DFT results

[PET-OMat-S (machine-learned potential)] Cs5KZnSe4 (space group Cc, #9): shear sound speed (polycrystalline) = 1.353 km s⁻¹, θ_D^el = 130.3 K
[SCAN] Al4AsSb3 (space group R3m), (11-20) surface, 10.7 Å film: computed E_gap = 0.78 eV
[PBE] VCoSi (010) surface (space group Pnma, #62), 3.6 Å slab: average nearest-neighbor distance = 2.249 Å, z_max − z_min of the slab's atomic positions = 2.370 Å, shortest interatomic distance = 2.217 Å
[r2SCAN] In2Ga2PSb2As (space group P1, #1) (remark: doubtful: it includes the strain energy of another functional's geometry): E_mix (ref. In2Ga2PAs3 and In2Ga2PSb3, both C2) = 4.761 meV/atom